DFT results

r2SCAN meta-GGA gives an O atom (bonded to 1 In, 1 Ga and 2 Zn; 3.10 Å from the defect) at interstitial H (charge +1; as a hydroxyl; nearest metals Zn at 2.3 Å, In at 2.5 Å, Zn at 2.8 Å, In at 2.9 Å and Zn at 3.1 Å) in a-InGaZnO4 obtained at a quenching rate of 270 K ps⁻¹ (remark: such values missed their lab check; a learned potential made the glass) a ¹⁷O quadrupole coupling constant (C_Q) of 3.25 MHz and an EFG asymmetry parameter η of 0.83.